We ran HSE06 on r²SCAN geometries on an O atom (bonded to 2 In and 1 Ga; 3.39 Å from the defect) at an O vacancy (charge +2; the missing O was bonded to 1 In and 3 Zn; nearest metals Zn at 2.2 Å, In at 2.3 Å, Zn at 2.5 Å, Zn at 2.5 Å and Zn at 3.4 Å) in amorphous 3:1:2 indium-gallium-zinc oxide (remark: such values missed their lab check; a learned potential made the glass) and found that its ¹⁷O QCC (C_Q) is 5.35 MHz.

When an O atom (bonded to 1 Ga and 2 Zn at 1.81 to 1.93 Å) in amorphous 1:1:2 indium-gallium-zinc oxide (defect-free, quenched sample 6) is calculated with LAK on r²SCAN geometries (remark: such values missed their lab check; a learned potential made the glass), the ¹⁷O QCC (C_Q) is 3.92 MHz.

We ran PBE0-D3(BJ)/SMD//B3LYP-D4 on H2PO4⁻-promoted hydrolytic scission of the Si–N bond of the Si3N4 model cluster Si(NH2)3-N(SiH3)2 in water (3 further explicit waters, etchant at 1 mol/L, associative path) (remark: this method missed its lab check) and found that its Gibbs free energy of the reactant complex relative to the separated reactants at 25 °C is 10.9 kJ mol⁻¹, its ΔG‡(TS1) vs. separated reactants (Si–O formation, 25 °C) is 46.0 kJ mol⁻¹, its Gibbs free energy of the first intermediate (adduct) relative to the separated reactants at 25 °C is 8.3 kJ mol⁻¹, its ΔG(separated reactants → adduct Int2) at 25 °C is -4.8 kJ mol⁻¹, its G(TS3, H transfer) − G(isolated reactants) at 25 °C is 20.9 kJ mol⁻¹ and its Gibbs free energy of the third intermediate (adduct) relative to the separated reactants at 25 °C is 21.0 kJ mol⁻¹.

When the reaction Si-H + H2O → Si-OH + H2 of one molecule with one Si-H bond in Si40C44H60 model of a-SiC:H at 42 at% H (at one 1.48 Å bond picked as typical, with the attacked Si bonded to H at 1.48, C at 1.87, C at 1.89 and C at 1.90 Å, and the leaving H to 1 Si, at the transition state) is calculated with r²SCAN+rVV10 (remark: the glass is a bond-switching model; other bonds change too), the partial-Hessian imaginary frequency (remaining host atoms fixed) is 334 1/cm, the interatomic distance from the attacked Si center to the leaving-group H is 2.12 Å, the Si(attacked)–O(molecule) distance is 1.95 Å, the separation between the incoming molecule's O and the transferred H is 1.00 Å and the H–H distance between the leaving and transferred atoms is 1.51 Å.

We ran r2SCAN meta-GGA on 4H-SiC (P63mc) at a substitutional As doping level of 7.6×10²⁰/cm³ (1.56% of Si lattice sites) (periodic array of neutral dopants, site beside 4 C (quasi-cubic), at the undoped r2SCAN lattice, site symmetry 3m, no spin-orbit coupling) (remark: not checked against measurements; another form is close in energy, and other methods may prefer it) and found that its doped-to-undoped band velocity ratio at the Fermi surface, corrected for supercell band folding is 0.92, its spectral weight of the band crossing EF after unfolding is 97 %, its fraction of the band's weight on arsenic at the Fermi surface is 6.3 % and its fraction of the band on the replaced host atom prior to doping, at the Fermi surface is 0.9 %.

When a C atom (in C3H9Si; bonded to 3 H and Si, and to W of the surface; one of 2 alike) of the adsorbed product of the step SiMe3(NMe2) → SiMe3* + NMe2* on adsorbate-free W(110) (coverage 0.88 per nm²) is calculated with PBEsol ΔSCF on r²SCAN+rVV10 geometries (remark: its lab check passed, but had no case like this; the product may have lower forms), the C 1s BE (vs. EF, one-point calibration to experiment) is 284.02 eV.

When the reaction O-SiMe2(NMe2)* + OH → O-SiMe(NMe2)(OH)* + Me (ligand's substitution by a radical; following O-H* + SiMe2(NMe2)2 → O-SiMe2(NMe2)* + HNMe2; the grafted Si is bonded to one O of the surface) on α-cristobalite SiO2(101) with 4.9 single Si-OH groups per nm² (1.63 nm² cell) is calculated with r²SCAN+rVV10 (remark: not checked against measurements), the ΔE_rxn from the separated reactants to the separated products is -2.00 eV.

We ran scalar-relativistic ωB97M-V on an isolated pair of neutral Sc and Sn atoms (lowest electronic state found, head-on collision, by centre-of-mass energy) (remark: not checked against measurements) and found that its turning-point distance for a collision energy of 1 eV is 2.129 Å, its turning-point distance for a collision energy of 3 eV is 1.950 Å, its turning-point distance for a collision energy of 10 eV is 1.697 Å, its turning-point distance for a collision energy of 30 eV is 1.432 Å, its turning-point distance for a collision energy of 100 eV is 1.123 Å and its turning-point distance for a collision energy of 300 eV is 0.846 Å.

When the gas-phase ion-pair formation e⁻ + TaMe5 → TaMe4⁺ + CH3⁻ + e⁻ is calculated with B2GP-PLYP-D3(BJ)//ωB97X-D3(BJ) (remark: not checked against measurements), the thermochemical onset at 0 K is 8.05 eV.

When a Ga atom (bonded to 4 O; 3.40 Å from the defect) at interstitial H (charge +1; as a hydroxyl; nearest metals Ga at 2.5 Å, Zn at 2.5 Å, Ga at 2.7 Å, Ga at 3.4 Å and In at 3.4 Å) in amorphous InGaZnO4 (cooled at 270 K/ps) is calculated with HSE06 on r²SCAN geometries (remark: such values missed their lab check; a learned potential made the glass), the ⁷¹Ga quadrupolar coupling constant C_Q is -20.5 MHz.

When Co at the Mo(110)/TiN(111) coincidence interface with Ti-terminated TiN (one solute atom per 0.98 nm², matched at 14:13 surface cells, rotated by 0.8°, TiN strained by 0.2% and -2.7%) is calculated with RPBE (remark: not checked against measurements; an idealized interface, with no sites tried inside the TiN), the segregation energy at the most stable site, relative to a substitutional site in bulk Mo (negative = favorable segregation) is -0.34 eV.

We ran RPBE//rev-vdW-DF2 on the elementary step SiHI3* + * → SiHI2* + I* on C54-TiSi2(111) with Si termination (remark: not checked against measurements) and found that its reaction energy at infinite separation of the adsorbed species is -1.02 eV.

We ran transition-state theory on r²SCAN+rVV10 on the reaction O-H* + Ru(tmm)(CO)3 → O-Ru(CO)3(tmm·H)* (Ru(tmm)(CO)3 = tricarbonyl(trimethylenemethane)ruthenium) at a full inhibitor layer of bis(dimethylamino)dimethylsilane (bound by SiMe2(NMe2)2 + H* → SiC4H12N* + C2H7N; 1.7 per nm²) on amorphous HfO2 with 6.7 OH per nm² (1.19 nm² cell, gas at 10 Pa) (remark: not checked against measurements; one patch of a glass that a learned potential made; the product can fall back, so it assumes a further step that takes 1 s; with estimated vibrations) and found that its log10 of the site-normalised net rate (s⁻¹) at 150 °C, parallel reactions not considered is -27.3, its log10 of the site-normalised net rate (s⁻¹) at 250 °C, parallel reactions not considered is -24.8 and its log10 of the site-normalised net rate (s⁻¹) at 350 °C, parallel reactions not considered is -23.2.

When the elementary step CH3CH(CH3)NC* + O* → CH3CH(CH2)NC* + OH* on Ni(111) is calculated with harmonic transition-state theory on RPBE//rev-vdW-DF2, the log10 k_fwd (s⁻¹ per site, unit coverages) at 200 °C is -7.1, the log10 k_fwd (s⁻¹ per site, unit coverages) at 300 °C is -3.7, the log10 k_fwd (s⁻¹ per site, unit coverages) at 400 °C is -1.4 and the log10 kb (s⁻¹ per site, unit coverages) at 300 °C is 5.3.

We ran DFT-LDA on polar orthorhombic (Pca21) ZrO2 with Ga on 3.12% of the cation sites and F on 1.56% of the anion sites (stress-free, one quasi-random Zr31GaO63F cell) (remark: not checked against measurements) and found that its ⟨ε∞⟩ is 5.44.

We ran r²SCAN+rVV10 with HSE06 band edges on B on S's site in wurtzite CdS [P63mc] (with the pure elements as reservoirs) (remark: not checked against measurements) and found that its formation energy (EF = Eg/2) is 5.11 eV and its stable charge state q at midgap EF is 1 e.

We ran HSE06 on r²SCAN+rVV10 geometries on the P21/c monoclinic phase of HfO2 with Ba dopants at 3.12% of cation sites and charge-neutralizing O vacancies at 1.56% of sites (stress-free, one quasi-random Hf31BaO63 cell) (remark: not checked against measurements) and found that its computed band gap (counting any defect levels) is 5.7 eV.

We ran rev-vdW-DF2//r²SCAN+rVV10 on an initially adsorbate-free β-Si3N4(0001) surface in a rearranged configuration, with N atoms replaced at an areal density of 5.3 nm⁻², each by 3 F (1.50 nm² cell) (remark: a rebuilt layer, which a real surface needn't reach) and found that its change in vacuum level on surface modification, aligned to the potential in the slab interior is 1.28 eV.

When a-Al2O3/a-SiO2 interface with a nearby oxygen vacancy (0.6 Å into the amorphous Al2O3 from interface 1) is calculated with HISS (remark: one site in one model; a metastable level in HSE06; a lower structure may be missing; the same calculation in HSE06 missed its lab check), the +2/+1 CTL referenced to the VBM of amorphous Al2O3 is 3.98 eV.

We ran scalar-relativistic r²SCAN on an isolated neutral F–Sc atom pair (lowest electronic state found) and found that its energy difference ΔE between the second-lowest and lowest electronic configurations found at a separation of 1.5 Å is 0.06 eV.

When Al-site Co at the [001] symmetric tilt Σ5 (210) boundary in the L1₂ intermetallic Al3Sc (substituting for Al 1.9 Å from the boundary plane, one solute atom per 1.12 nm²) is calculated with r2SCAN meta-GGA (remark: not checked against measurements), the segregation energy relative to a substitutional site in bulk Al3Sc (negative = favorable segregation) is -0.75 eV.

We ran r2SCAN meta-GGA on Co on Cu's site at the intrinsic stacking fault on (111) in Cu (copper) [#225] (remark: not checked against measurements) and found that its segregation energy at the site closest to the fault plane (negative = bound) is 0.105 eV and its ΔE_seg (most favorable site near the fault, negative = segregation favored) is -0.002 eV.

We ran HSE06 hybrid DFT on N on O's site in a stack of amorphous HfO2 and amorphous SiO2 between TiN(001) electrodes with 1.7 more O per nm² (2.0 Å from the electrode's outer plane at interface 1 (with the amorphous HfO2), at a site bonded to 2 Hf + 1 Ti, 8.6×10¹³ per cm²) (remark: one site in one model; not checked against measurements) and found that its ΔEf at the gate-electrode Fermi level, N2 and O2 molecules as references is 3.33 eV.

We ran r2SCAN meta-GGA on 3C-SiC (space group F-43m) doped with 1.5×10²¹ cm⁻³ As occupying 3.12% of the C sites (periodic array of neutral dopants, at the undoped r2SCAN lattice, no spin-orbit coupling) (remark: not checked against measurements) and found that its doped-to-undoped band velocity ratio at the Fermi surface, corrected for supercell band folding is 1.01, its spectral weight of the band crossing EF after unfolding is 87 %, its fraction of the band's weight on arsenic at the Fermi surface is 3.0 % and its fraction of the band on the replaced host atom prior to doping, at the Fermi surface is 0.9 %.